DFT results

Calculations on a vanadium substitutional on aluminum in alpha-Al2O3 (R-3c) (charge state +2, free-carrier scattering neglected, directionally averaged) with r2SCAN + T-matrix and Boltzmann transport (remark: this method missed its lab check on dopants that give free carriers; the defect's scattering is probably a little low) yield a critical defect concentration for a 10% drop in κL at 300 K of 4.5e+19 per cm³ and a critical defect concentration for a 50% drop in κL at 300 K of 8.8e+20 per cm³. With r2SCAN + T-matrix and Boltzmann transport, we obtain for the As_N defect in InN (uncharged defects, mean over crystal directions) (remark: this method missed its lab check) a critical defect concentration for a 10% drop in κL at 300 K of 5.2e+18 per cm³ and a critical defect concentration for a 50% drop in κL at 300 K of 9.1e+19 per cm³. With HSE06 (partly with r2SCAN force constants) + T-matrix and Boltzmann transport, we obtain for the Cd_Ga defect in beta-Ga2O3 (octahedral Ga site, -1 charge state, free-carrier scattering neglected, directionally averaged) (remark: the same calculation in r2SCAN missed its lab check on dopants that give free carriers; the defect's scattering is probably a little low) a critical defect concentration for a 10% drop in κL at 300 K of 5.3e+19 per cm³. Calculations on the Co_Ge defect in zinc-blende GeSi (F-43m) (ordered structure, neutral charge state with 1 unpaired electron) with r2SCAN + T-matrix and Boltzmann transport (remark: this method missed its lab check; leaves out scattering by the defect's spin or reorientation; rough, as its electronic state depends on the k-points; the real, disordered material conducts heat much less well) yield a critical defect concentration for a 10% drop in κL at 300 K of 6.1e+17 per cm³ and a critical defect concentration for a 50% drop in κL at 300 K of 1.9e+19 per cm³. With PBEsol (partly with r2SCAN force constants) + T-matrix and Boltzmann transport, we obtain for the Be_Ga defect in ZnInGaO4 (R3m) (ordered structure, charge state +1, phonon-carrier scattering neglected, directionally averaged) (remark: the same calculation in r2SCAN missed its lab check on dopants that give free carriers; the defect's scattering is probably a little low; the real, disordered material conducts heat much less well) a critical defect concentration for a 10% drop in κL at 300 K of 2.5e+19 per cm³ and a critical defect concentration for a 50% drop in κL at 300 K of 6.5e+20 per cm³. Calculations on the B_i defect in GaAs (charge state -1, free-carrier scattering neglected) with PBEsol (partly with r2SCAN force constants) + T-matrix and Boltzmann transport (remark: the same calculation in r2SCAN missed its lab check on dopants that give free carriers; the defect's scattering is probably a little low; from a small supercell, whose images affect the defect strongly) yield a critical defect concentration for a 10% drop in κL at 300 K of 2.8e+18 per cm³ and a critical defect concentration for a 50% drop in κL at 300 K of 4.4e+19 per cm³. Calculations on the Sr_Zn defect in ZnO (uncharged defects, mean over crystal directions) with r2SCAN + T-matrix and Boltzmann transport (remark: this method missed its lab check) yield a critical defect concentration for a 10% drop in κL at 300 K of 9.2e+18 per cm³ and a critical defect concentration for a 50% drop in κL at 300 K of 2.1e+20 per cm³. Calculations on the I_Ge defect in Ge (charge state +1, free-carrier scattering neglected) with PBEsol (partly with r2SCAN force constants) + T-matrix and Boltzmann transport (remark: the same calculation in r2SCAN missed its lab check on dopants that give free carriers; rough, as its electronic state depends on the k-points; the host's gap nearly or wholly closes in this functional; the force constants are rough) yield a critical defect concentration for a 10% drop in κL at 300 K of 3.8e+18 per cm³ and a critical defect concentration for a 50% drop in κL at 300 K of 7.5e+19 per cm³. Calculations on the Au_In defect in InAs (uncharged, 2 unpaired e⁻) with HSE06 (partly with r2SCAN force constants) + T-matrix and Boltzmann transport (remark: the same calculation in r2SCAN missed its lab check; leaves out scattering by the defect's spin or reorientation; from a small supercell, whose images affect the defect strongly) yield a critical defect concentration for a 10% drop in κL at 300 K of 1.2e+18 per cm³ and a critical defect concentration for a 50% drop in κL at 300 K of 2.9e+19 per cm³. Calculations on Mg on Sn's site in rutile SnO2 (P42/mnm) (charge -1, 1 unpaired electron, no free-carrier scattering, averaged over directions) with r2SCAN + T-matrix and Boltzmann transport (remark: this method missed its lab check on dopants that give free carriers; the defect's scattering is probably a little low; leaves out scattering by the defect's spin or reorientation; the change in the bonds probably reaches beyond the atoms calculated; sensitive to a small gap between the defect's levels) yield a critical defect concentration for a 10% drop in κL at 300 K of 2e+19 per cm³ and a critical defect concentration for a 50% drop in κL at 300 K of 2.8e+20 per cm³. With r2SCAN + T-matrix and Boltzmann transport, we obtain for the Cu_i defect in C (Fd-3m) (defect charge -2, spin moment 1 μB, phonon-electron scattering not included) (remark: this method missed its lab check on dopants that give free carriers; leaves out scattering by the defect's spin or reorientation) a critical defect concentration for a 10% drop in κL at 300 K of 8.1e+17 per cm³ and a critical defect concentration for a 50% drop in κL at 300 K of 1e+19 per cm³. Calculations on the Mn_Ga defect in GaN (charge state +2, 2 unpaired electrons, free-carrier scattering neglected, directionally averaged) with PBEsol (partly with r2SCAN force constants) + T-matrix and Boltzmann transport (remark: the same calculation in r2SCAN missed its lab check on dopants that give free carriers; the defect's scattering is probably a little low; leaves out scattering by the defect's spin or reorientation; the change in the bonds probably reaches beyond the atoms calculated; from a small supercell, whose images affect the defect strongly) yield a critical defect concentration for a 10% drop in κL at 300 K of 1.3e+19 per cm³ and a critical defect concentration for a 50% drop in κL at 300 K of 2.9e+20 per cm³. Calculations on the Mn_Al defect in AlSb (-1 charge state with 5 unpaired e⁻, excluding scattering by free carriers) with PBEsol (partly with r2SCAN force constants) + T-matrix and Boltzmann transport (remark: the same calculation in r2SCAN missed its lab check on dopants that give free carriers; the defect's scattering is probably a little low; leaves out scattering by the defect's spin or reorientation) yield a critical defect concentration for a 10% drop in κL at 300 K of 1e+19 per cm³ and a critical defect concentration for a 50% drop in κL at 300 K of 1.7e+20 per cm³. Calculations on the Cl_i defect in 4H-SiC (polytype 4H, defect charge +1, excl. free-carrier scattering, directional avg.) with PBEsol (partly with r2SCAN force constants) + T-matrix and Boltzmann transport (remark: the same calculation in r2SCAN missed its lab check on dopants that give free carriers; the defect's scattering is probably a little low) yield a critical defect concentration for a 10% drop in κL at 300 K of 3.8e+18 per cm³ and a critical defect concentration for a 50% drop in κL at 300 K of 7.9e+19 per cm³. With PBEsol (partly with r2SCAN force constants) + T-matrix and Boltzmann transport, we obtain for interstitial C in zinc-blende InP (F-43m) (charge +2, no free-carrier scattering) (remark: the same calculation in r2SCAN missed its lab check on dopants that give free carriers; the defect's scattering is probably a little low; from a small supercell, whose images affect the defect strongly) a critical defect concentration for a 10% drop in κL at 300 K of 4.5e+17 per cm³ and a critical defect concentration for a 50% drop in κL at 300 K of 1.3e+19 per cm³. Calculations on the Cr_In defect in cubic In2O3 (In site with C2 symmetry, neutral charge state, 3 unpaired electrons) with HSE06 (partly with r2SCAN force constants) + T-matrix and Boltzmann transport (remark: the same calculation in r2SCAN missed its lab check; leaves out scattering by the defect's spin or reorientation) yield a critical defect concentration for a 10% drop in κL at 300 K of 3.1e+20 per cm³. With PBEsol (partly with r2SCAN force constants) + T-matrix and Boltzmann transport, we obtain for the Te_Si defect in Si (charge-neutral) (remark: the same calculation in r2SCAN missed its lab check; rough, as its electronic state depends on the k-points; sensitive to a small gap between the defect's levels) a critical defect concentration for a 10% drop in κL at 300 K of 1.9e+18 per cm³ and a critical defect concentration for a 50% drop in κL at 300 K of 4.5e+19 per cm³. Calculations on the Ni_Al defect in AlAs (uncharged, 3 unpaired e⁻) with PBEsol (partly with r2SCAN force constants) + T-matrix and Boltzmann transport (remark: the same calculation in r2SCAN missed its lab check; leaves out scattering by the defect's spin or reorientation) yield a critical defect concentration for a 10% drop in κL at 300 K of 1.7e+19 per cm³ and a critical defect concentration for a 50% drop in κL at 300 K of 2.4e+20 per cm³. With r2SCAN + T-matrix and Boltzmann transport, we obtain for the B_O defect in MgO (uncharged, 3 unpaired e⁻) (remark: this method missed its lab check; leaves out scattering by the defect's spin or reorientation) a critical defect concentration for a 10% drop in κL at 300 K of 6e+19 per cm³.